## BiBa2Li [Fm-3m]
r2SCANh results
net spin moment: 0.00 μ_B/atom

## Sc3BSb [Pm-3m]
DFT (r2SCAN) results
volume per atom: 19.8 Å^3/atom

## Ca4VO5 [I4/m]
r2SCAN+U results
volume per atom: 12.9 Å^3/atom

## Rb5TaTl2As4 [Pnma]
r2SCAN+rVV10 results
bulk modulus B0: 19 GPa